Compound, Space group, Case, Functional, Remark, Surface energy γ [J/m^2]
MnCuGa, #187, "(11-20) slab, 6.1 Å thick film", hybrid DFT (HSE06), doubtful: it includes the strain energy of another functional's geometry, 1.1
Ca4Zn3In, #139, "(1 0 0) slab, 13.0 Å thick film", PET-OMat-S (machine-learned potential), -, 0.6
NbMnAs, #189, "(10-10) slab, 11.1 Å thick film", DFT (r2SCAN), not the ground state; doubtful, 1.4
SrZn2Al2, #139, "(1 0 0) slab, 6.3 Å thick film", PET-OMAD-S (machine-learned potential), -, 0.9
Zr5In, #65, "(0 1 0) slab, 13.6 Å thick film", hybrid DFT (HSE06), doubtful: it includes the strain energy of another functional's geometry, 1.8
Ti2InN, P63/mmc, "(10-10) surface, 5.3 Å film", DFT (r2SCAN), -, 2.1
PtNi3, I4/mmm, "(100) surface, 5.4 Å film", EAM (force field), -, 2.3
V5MoFe4, #123, "(1 1 0) slab, 6.2 Å thick film", MACE-MPA-0 (machine-learned potential), -, 2.4